Computed values

- Al2Se3 (space group Cc): r²SCAN elastic stiffness constant C46 -1.3 GPa
- hexagonal Laves phase VBe2: r²SCAN elastic stiffness constant C11 341 GPa, elastic stiffness constant C12 72.9 GPa, elastic stiffness constant C13 67.2 GPa, elastic stiffness constant C33 299 GPa, elastic stiffness constant C44 142 GPa
- Ba2SmInSe5 (space group Cmc21): r2SCAN+rVV10 elastic stiffness constant C44 19.6 GPa, elastic stiffness constant C55 34.1 GPa, elastic stiffness constant C66 25.4 GPa
- Sn3Sb (space group P4/mmm): r2SCAN+rVV10 elastic stiffness constant C11 86.1 GPa, elastic stiffness constant C12 68.0 GPa, elastic stiffness constant C13 18.8 GPa, elastic stiffness constant C33 141 GPa, elastic stiffness constant C44 12.6 GPa, elastic stiffness constant C66 59.1 GPa
- Sc2HfNbN4 (space group P2/m): r²SCAN elastic stiffness constant C46 26.6 GPa
- Y3Cu7Al2 (space group R-3m): r²SCAN elastic stiffness constant C11 148 GPa, elastic stiffness constant C12 81.6 GPa, elastic stiffness constant C13 75.9 GPa, elastic stiffness constant C33 173 GPa, elastic stiffness constant C44 49.0 GPa, elastic stiffness constant C14 3.8 GPa
- MgIn2Te2Se2 (space group C2): r2SCAN+rVV10 elastic stiffness constant C46 -0.3 GPa
- Ba2Zn3Si (space group Fmmm): r²SCAN elastic stiffness constant C44 19.9 GPa, elastic stiffness constant C55 26.9 GPa, elastic stiffness constant C66 22.9 GPa